PET-OMat-S (machine-learned potential) run on strontium iron rhodium arsenide (SrFeRhAs2) (No. 119), V_Sr^0, 25-atom cell, chemical potentials of the pure elements finished: defect formation energy = 2.29 eV
DFT-r2SCAN run on Mg6ZnAl (C2/m), neutral Zn interstitial, 32-atom cell, from the pure elements finished: defect formation energy = 0.91 eV
DFT-r2SCAN run on AuSn3 (C2), neutral Sn-on-Au antisite, 32-atom cell, Sn-rich (remark: doubtful: it includes the strain energy of another functional's geometry) finished: defect formation energy = 1.28 eV
MACE-MPA-0 (machine-learned potential) run on Y8CTe3S3 (R-3m), neutral Y vacancy (3-fold site), 30-atom cell, from the pure elements finished: defect formation energy = 1.57 eV
PET-MAD-S 1.6 (machine-learned potential) run on ordered Hf0.5Ti0.5Si2 (No. 51), V_Si^0 (site 1 of 4), 48-atom cell, chemical potentials of the pure elements finished: defect formation energy = 0.53 eV
DFT-r2SCAN run on Sc3SnCN (No. 164), Sc_Sn^0, 36-atom cell, chemical potentials of the pure elements finished: defect formation energy = 1.28 eV
DFT-HSE06 run on Mg-Ag-Al compound MgAg6Al (No. 187), N_i^0, 24-atom cell, chemical potentials of the pure elements (remark: doubtful: it includes the strain energy of another functional's geometry) finished: defect formation energy = 1.57 eV
rev-vdW-DF2 run on titanium platinum selenide (Ti3PtSe6) (No. 148), V_Ti^0 (site 2 of 2), 30-atom cell, chemical potentials of the pure elements (remark: doubtful: it includes the strain energy of another functional's geometry) finished: defect formation energy = 3.51 eV
GAM run on Al6As5Sb (No. 21), V_Al^0 (next to 4 As), 24-atom cell, chemical potentials of the pure elements (remark: doubtful: it includes the strain energy of another functional's geometry) finished: defect formation energy = 2.03 eV
MS-B86bl run on ordered MoS1.75Te0.25 (No. 8), Te_S^0 (site 5 of 7), 24-atom cell, chemical potentials of the pure elements (remark: doubtful: it includes the strain energy of another functional's geometry) finished: defect formation energy = 0.93 eV
rVV10 run on 2H-CrS2 (P63/mmc), neutral Cr vacancy, 24-atom cell, Cr-rich (remark: doubtful) finished: defect formation energy = 4.62 eV
DFT-PBEsol run on Ni-Sn compound NiSn2 (No. 225), H_i^0, 24-atom supercell, Sn-rich conditions finished: defect formation energy = 0.83 eV